hafnium ruthenium nitride Hf₂RuN₃ (Immm)
functional: SG4
E_f: -1.16 eV atom⁻¹

hexagonal close-packed Ti
functional: HSE
minimum optical phonon frequency ω_min at the Γ point (imaginary modes negative): 59.94 cm-1

AgGaSe₂O₈ (C2/m), -3% biaxial strain parallel to (001)
functional: r²SCAN+D3(BJ)-ATM
ε(0): 8.8

TaSiP₂ (Amm2)
functional: GGA-PBEsol
minimum optical phonon frequency ω_min at the Γ point (imaginary modes negative): 61.45 cm-1